{"formula": "Al3CuCo3", "sg": "No. 160", "case": "uniaxial [0001] strain of +3%", "xc": "HSEsol", "net magnetic moment [μB/atom]": 0.74}
{"formula": "Ni7Rh3", "sg": "No. 12", "case": "-1% equibiaxial strain in (100)", "xc": "DFT-PBEsol", "remark": "doubtful", "net magnetic moment [μB/atom]": 0.57}
{"formula": "GaPdRhMn", "sg": "No. 216", "xc": "DFT-PBEsol", "net magnetic moment [μB/atom]": 1.08}
{"formula": "Ti2WPt3", "sg": "P3m1", "xc": "r²SCAN-L", "net magnetic moment [μB/atom]": 0.21}
{"formula": "SnMnF6", "sg": "No. 2", "xc": "DFT-r2SCAN", "net magnetic moment [μB/atom]": 0.00}
{"formula": "ZnCuF5", "sg": "No. 12", "case": "fixed CuHgF5 cell", "xc": "DFT-r2SCAN", "net magnetic moment [μB/atom]": 0.27}
{"formula": "Rh2NpGe2", "sg": "No. 139", "xc": "DFT (LDA)", "net magnetic moment [μB/atom]": 0.80}
{"formula": "MnTiTe4", "sg": "No. 12", "case": "-1.6% equibiaxial strain in (100)", "xc": "rev-vdW-DF2", "net magnetic moment [μB/atom]": 0.43}
{"formula": "Ni3Fe8Mn", "sg": "No. 47", "case": "pressurized to 7.5 GPa", "xc": "DFT-HSE06", "net magnetic moment [μB/atom]": 2.51}
{"formula": "ZnRhCa2O6", "sg": "No. 12", "case": "pressurized to 2.5 GPa", "xc": "DFT-HSE06", "net magnetic moment [μB/atom]": 0.30}
{"formula": "RuRb4O4", "sg": "No. 12", "xc": "mBEEF", "net magnetic moment [μB/atom]": 0.22}
{"formula": "U3Si2C2", "sg": "I4/mmm", "xc": "HISS", "remark": "doubtful: it relaxed to a cell whose proportions differ from the given one's by over 8%", "net magnetic moment [μB/atom]": 1.03}
{"formula": "SnCuMn2S4", "sg": "No. 121", "xc": "vdW-DF-C09", "net magnetic moment [μB/atom]": 0.00}
{"formula": "Co3RhC", "sg": "No. 221", "case": "fixed RhCo3N cell", "xc": "DFT-HSE06", "net magnetic moment [μB/atom]": 1.40}
{"formula": "Au2Mo", "sg": "No. 191", "xc": "TPSS", "net magnetic moment [μB/atom]": 0.21}
{"formula": "Fe2YBaO5", "sg": "No. 123", "xc": "HLE17", "net magnetic moment [μB/atom]": 0.98}
{"formula": "Co4Pd5", "sg": "I4/mmm", "xc": "SOGGA", "net magnetic moment [μB/atom]": 0.98}
{"formula": "CrHf5N6", "sg": "No. 12", "xc": "HSEsol", "remark": "not the ground state", "net magnetic moment [μB/atom]": 0.22}
{"formula": "ZnNi8", "sg": "No. 139", "case": "uniaxial [110] strain of +2%", "xc": "DFT-r2SCAN", "net magnetic moment [μB/atom]": 0.51}
{"formula": "Ba2SrMnO6", "sg": "Fm-3m", "xc": "rMS-RPBEl", "net magnetic moment [μB/atom]": 0.10}
{"formula": "Ti4CrN5", "sg": "R-3m", "case": "on the lattice of Hf4CrN5", "xc": "DFT-r2SCAN", "net magnetic moment [μB/atom]": 0.26}
{"formula": "AlCo2Ti", "sg": "No. 123", "case": "fixed TiRu2Al cell", "xc": "DFT-r2SCAN", "net magnetic moment [μB/atom]": 0.31, "observed": "unstrained AlCo2Ti (L2_1, Fm-3m): saturation moment per atom = 0.175 μB"}
{"formula": "MoTiVS6", "sg": "No. 156", "xc": "r²SCAN+rVV10", "net magnetic moment [μB/atom]": 0.11}
{"formula": "Fe6CoCr", "sg": "No. 139", "xc": "OFR2", "remark": "doubtful", "net magnetic moment [μB/atom]": 1.68}